{"formula": "Mo3C2", "sg": "Pmn21", "xc": "DFT (r2SCAN)", "density [g/cm3]": 8.88, "energy above the convex hull of competing phases [meV per atom]": 108, "atomization energy per atom [eV atom⁻¹]": 6.46, "DOS at the Fermi level [per eV per atom]": 0.55}
{"formula": "WO3", "sg": "P21/c", "xc": "r2SCAN+U, of the electrons alone, at long wavelengths", "optical birefringence": 0.272, "optical refractive index": 2.297, "experiment": "WO3 (amorphous): refractive index 2.5 (film, at 500 nm, effective index, CVD at 200 C on Si(111), as-deposited, possibly off-stoichiometric, ellipsometry)"}